Ta₃Ge₅ (space group P4/mmm)
functional: PET-OMAD-S (machine-learned potential)
lowest optical-branch frequency at the BZ center (negative for an imaginary mode): -52.32 cm-1

In2GaSe3 (space group P-3m1)
functional: PET-OMAD-S (machine-learned potential)
lowest optical-branch frequency at the BZ center (negative for an imaginary mode): 62.30 cm-1

Cd₂SSe (space group P4/mmm), [001] axis strained uniaxially by -1.6%
functional: MACE-MPA-0 (machine-learned potential)
lowest optical-branch frequency at the BZ center (negative for an imaginary mode): 20.30 cm-1

HgCd₂F₆ (space group Immm)
functional: SevenNet-l3i5 (machine-learned potential)
lowest optical-branch frequency at the BZ center (negative for an imaginary mode): 72.18 cm-1